At the r2SCAN level, an O atom (bonded to 1 Ga and 3 Zn; to 1 Ga and 2 Zn without the defect; 3.01 Å from the defect) at an O vacancy (charge +2; the missing O was bonded to 2 Ga and 1 Zn; nearest metals Ga at 1.9 Å, Zn at 2.1 Å, Ga at 2.6 Å, Ga at 3.2 Å and Zn at 3.3 Å) in amorphous In-Ga-Zn-O (In:Ga:Zn = 1:3:2) (remark: not checked against measurements; a learned potential made the glass; without the cell's charged background, about 0.2 eV higher per unit of positive charge; with the core hole its sign may differ) shows an initial-state O 1s core-level shift (CLS) from the mean O binding energy in the defect-free film of -0.02 eV and an O 1s binding energy shift without final-state effects, relative to the same atom in the absence of the defect of 0.26 eV. According to rev-vdW-DF2, RuCl4 on Al-terminated RuAl(100) with 16.7 H atoms per nm² preadsorbed (1.07 nm² cell) (remark: the layer rearranges into a higher form than its reference, and a lower one may exist; it may split as it lands) has a sum of net atomic Bader charges over the adsorbate of -2.46 e, an adsorption-induced work function change of -0.12 eV and a highest harmonic vibrational frequency of the adsorbate of 268 cm⁻¹. At the r2SCAN level, a Zn atom (bonded to 3 O; 3.16 Å from the defect) at an O vacancy with one H 3.5 Å away (charge -1; as H on metal; the missing O was bonded to 3 In and 1 Zn; the metals nearest to the vacant site are Zn at 1.5 Å, Zn at 1.7 Å, Zn at 1.8 Å, Zn at 2.4 Å and Zn at 3.2 Å) in amorphous InGaZnO4 (remark: such values missed their lab check; a learned potential made the glass; metals trap two of the electrons, and in HSE06 such forms are almost never as stable as charge +1; includes a lasting rearrangement of the glass) shows a ⁶⁷Zn quadrupole coupling constant (C_Q) of 50.6 MHz and an EFG tensor asymmetry of 0.10. According to PBEsol, wurtzite GaN with 33.3% Nd on the cation sublattice (stress-free, one quasi-random Ga32Nd16N48 cell) (remark: not checked against measurements) has a kt^2 of 5.4 %.